First-principles data

crystal & symmetry & case & functional & remark & quadrupole coupling eQVzz/h of ⁷⁵As [MHz] \\
\hline
zinc-blende GaAs & F$\bar{4}$3m & complex formed by an As-on-Ga antisite and a Ga-on-As antisite, charge -1, spin 1/2, about C3v symmetry, nucleus: As with 4 Ga at 2.45 to 2.46 Å, 3.93 Å from the atom with the most spin, mean of 6 alike & DD-PBE0 on HSE06 geometries & this charge is never the stable one; rough, as it's sensitive to the k-mesh & 6.16 \\